First-principles data

Calculations on the band of the rock of CH3 bonded to Si (mixed with the antisymmetric Si-C stretch of CH3 bonded to Si; the 2nd highest in wavenumber of 3 such; 2 modes per cell) at the reacting site after the step O-H* + SiMe3(OEt) → O-SiMe3* + EtOH on a-SiO₂ surface at a coverage of 4.1 OH/nm² (1.5 nm² cell) with DFT (PBEsol) (remark: such values missed their lab check in r2SCAN+rVV10; one small patch, and a learned potential made the glass; the product may have lower forms) yield an ω_harm (intensity-weighted mean) of 745 cm^-1. Calculations on the band of the wag of BH2 bonded to Ge (one mode per cell) at the reacting site after the step BH3(g) → BH2* + H* (at neighbouring atoms of two dimers in one row (bare Si and bare Ge)) on (2×1) reconstruction of clean Si(001) (2.4 nm² cell) with r²SCAN+rVV10 (remark: the product may have lower forms) yield a band position (harmonic approximation) of 867 cm^-1 and a harmonic frequency with H replaced by D of 682 cm^-1. Calculations on the band of the Al-O stretch of OH bonded to Al (mixed with the bend of OH bonded to Al; motion of the slab's own bonds; the 2nd highest in wavenumber of 3 such; one mode per cell) on a-Al₂O₃ surface at a coverage of 7.2 OH/nm² (1.1 nm² cell) with r²SCAN+rVV10 (remark: such values missed their lab check in r2SCAN+rVV10; one small patch, and a learned potential made the glass) yield a band position (harmonic approximation) of 785 cm^-1. Calculations on the band of the umbrella of CH3 bonded to C (2 modes per cell) at the reacting site after the step N-H* + Hf(MeCp)2Me(OMe) → N-Hf(MeCp)2(OMe)* + CH4 on β-Si₃N₄(0001) (NH₂: 6.0 nm⁻², NH: 6.0 nm⁻²) (1.5 nm² cell) with rev-vdW-DF2 (remark: such values missed their lab check in r2SCAN+rVV10; the product may have lower forms) yield an ω_harm (intensity-weighted mean) of 1361 cm^-1.